| crystal | symmetry | case | theory | result |
|---|---|---|---|---|
| monazite-type lead selenate | - | (021) surface | r²SCAN+rVV10 | surface energy 0.46 J/m² |
| TaWB | Cmcm, No. 63 | (010) surface, sites: 2 | RPA, on RPBE's structures | adsorption energy of CO in the RPA -1.06 eV |
| InVO4 | I-4 | (112) surface | r²SCAN+rVV10 | surface energy 0.58 J/m² |
| MgHg2Se2S | Cmc21 | interstitial Na | r²SCAN+rVV10 | volume that one added Na atom takes up 18.4 Å³; change of the cell's net moment with one Na atom added 0.00 μB |
| ThNi3B | Imma, No. 74 | - | r²SCAN+rVV10 | volume 13.8 Å³ per atom |
| Ti2PtN | Cmcm | dilute F solute | PBEsol | heat of solution of F on N's site -2.13 eV; heat of solution of F on N's site at saturation 2.03 eV; change of volume by one atom of F on N's site 3.1 Å³ |
| scandium monocarbide (ScC) | Pnma, No. 62 | (210) surface | r2SCAN | adsorption energy of H by r2SCAN -1.577 eV; adsorption energy of CO by r2SCAN -2.79 eV; adsorption energy of H less that of CO by r2SCAN 1.22 eV |
| ZnInAsTe | R3m, No. 160 | - | r²SCAN+rVV10 | binding energy of a hydrogen-like donor 4.5 meV; orbital radius of a hydrogen-like donor 124.2 Å; static permittivity that screens a point charge 12.9 |